Calculated properties

MACE-MPA-0 (machine-learned potential) run on MgHgSe2 (R3m, #160), -0.8% biaxial strain in the (0001) plane finished: wavenumber of the lowest-lying optical phonon at the Brillouin zone centre (negative if imaginary) = 36.01 cm⁻¹